DFT results

| Crystal | Space group | System | Functional | Remark | Result | measured |
|---|---|---|---|---|---|---|
| TiIrO4 | Cmmm | neutral O monovacancy (next to 1 Ir and 2 Ti), 24-atom cell, from the pure elements | DFT-LDA | doubtful: it includes the strain energy of another functional's geometry | formation energy 4.59 eV | - |
| AgAl3 | P2/c | (010) face, 11.5 Å film | DFT-LDA | - | work function 4.45 eV | - |
| stishovite (silicon dioxide) | - | neutral Si monovacancy, 24-atom cell, Si-rich | r²SCAN | doubtful: it includes the strain energy of another functional's geometry | formation energy 15.01 eV | - |
| MgCd2Cl6 | P-31m | 2D form, 1 layer | PBE+D3(BJ) | - | cleavage energy 0.19 J/m2 | - |
| Y2PF3 | Cmmm | neutral P monovacancy, 24-atom cell | HSE03 | - | computed gap between filled and empty levels 0.000 eV | - |
| Ti2CN | P4/mmm | (110) surface, 6.4 Å film | DFT-LDA | - | work function 3.86 eV | - |
| PtAgCu2 | Pmm2 | - | GGA-PBEsol | - | volume 13.7 Å³/atom | - |
| Al5InN6 | P2/m | neutral Al vacancy (site 2 of 3), 24-atom cell | GGA-PBE | doubtful | net spin moment of the cell 0.913 μB | - |
| Zn3S2Se | R3 | - | PW91 | - | computed band gap 1.84 eV | - |
| pseudobrookite-type trititanium pentoxide | - | (001) face, 14.9 Å film | GGA-PBEsol | - | work function 3.19 eV | - |
| SiGe | Iba2 | - | rev-vdW-DF2 | - | computed band gap 0.00 eV | Si0.5Ge0.5 (alloy, amorphous): optical gap 1.43 eV (film, hydrogenated a-Si,Ge:H, about 50 at.% Ge, magnetron sputtered, Tauc plot) |
| zinc-blende GeC | F-43m | Ga substituting for Ge, 1 in 16 | PBEsol+D3(BJ) | doubtful: it includes the strain energy of another functional's geometry | substitution energy 1.22 eV | - |
| Si2CGe | P6_3mc | - | GGA-PBEsol | - | density of states within about 0.4 eV of the Fermi level 0.212 states/eV per atom | - |
| NaCl-type hafnium monocarbide | - | (001) face, 4.6 Å film | GGA-PBEsol | - | mean distance to the nearest neighbour 2.204 Å; distance between the film's outermost nuclei 2.230 Å; shortest distance between two atoms 2.204 Å | - |
| CuAg3In4S8 | Pm | - | GGA-PBEsol | - | volume 23.1 Å³/atom | - |
| IrPdSi2 | Pmn2_1 | (100) face, 5.3 Å film | GGA-PBE | - | density of states within about 0.4 eV of the Fermi level 0.388 states/eV per atom | - |
| B2 MgAu | - | (110) face, 11.5 Å film | PBE+D3 | - | density of states within about 0.2 eV of the Fermi level 0.332 states/eV per atom | - |
| rutile ruthenium oxide | - | - | GGA-PBEsol | - | density of states within about 0.2 eV of the Fermi level 0.559 states/eV per atom | - |
| In4AsP3 | Amm2 | - | DFT-LDA | - | volume 25.3 Å³/atom | - |
| Li2HfN2 | P-3m1 | - | PBE0@PBE | - | computed band gap 3.69 eV | - |
| VCoCu | I4mm | - | MACE-MPA-0 (machine-learned potential) | - | bulk modulus 164 GPa | - |
| In2Al3Sb5 | R3m | (11-20) face, 8.9 Å film | r2SCAN+D4 | doubtful: it includes the strain energy of another functional's geometry | surface energy 0.61 J/m2 | - |
| ZrGe3Si2N8 | R-3m | neutral N monovacancy (next to 1 Si), 28-atom cell, from the pure elements | GGA-PBEsol | - | formation energy 2.06 eV | - |
| Mn2PdNi | P4/mmm | (110) surface, 6.1 Å film | vdW-DF-C09 | - | computed band gap 0.00 eV | - |
| platinum (Pt) | Fm-3m | (001) face, 7.9 Å film | GGA-PBE | - | density of states within about 0.2 eV of the Fermi level 1.896 states/eV per atom | - |
| Lu2TaNbO8 | P2 | neutral Lu vacancy (site 2 of 2), 24-atom cell | r²SCAN | - | mean outward shift of the defect site's first shell of neighbours 0.188 Å; largest shift of a host atom 0.307 Å | - |
| Y3BiO4SeS | Amm2 | - | TPSS | doubtful: it includes the strain energy of another functional's geometry | energy of mixing from Y3BiO4Se2 and Y3BiO4S2 in the Amm2 structure 2.812 meV/atom | - |
| RbBa2PCl2 | P-6m2 | (11-20) surface, 8.9 Å film | PBE0@PBE | - | computed smallest direct gap 2.205 eV | - |
| Li2MnCoAs2 | P-4m2 | Sn-for-As substitution, 12.5% Sn | GGA-PBE | doubtful | lattice constant a 3.821 Å; lattice constant c 6.329 Å; mean distance from the doped site to its 9 nearest neighbours 2.714 Å; change in volume per atom 2.350 % | - |
| SnSi9 | I-4m2 | Sb-for-Sn substitution, 1 in 5 | GGA-PBEsol | - | lattice constant a 3.917 Å; lattice constant c 27.75 Å; mean distance from the doped site to its 4 nearest neighbours 2.568 Å; change in volume per atom -0.232 % | - |
| GeSi2N4 | P21/m | neutral Ge vacancy, 28-atom cell, from the pure elements | vdW-DF-cx | doubtful: it includes the strain energy of another functional's geometry | formation energy 8.77 eV | - |
| β-mercuric sulfide | F-43m | neutral interstitial S, 32-atom cell, Hg-rich | DFT-LDA | doubtful: it includes the strain energy of another functional's geometry | formation energy 1.52 eV | - |